When the second intermediate in the aqueous cleavage of the Y-O bond of Y(OH)2(H2O)-OSi(OH)3 (a cluster model of a silicate of Y) by H3PO4 (3 further explicit waters, etchant at 1 mol/L, a path on which the metal first binds the new group; at this point: with the bond whole and a new group other than water on the metal) is calculated with ωB97M-V/SMD//B3LYP-D4, the Wiberg bond order (WBO) of the yttrium–oxygen bond to the leaving group is 0.58 and the IAO atomic charge on the departing O atom is -1.02 e.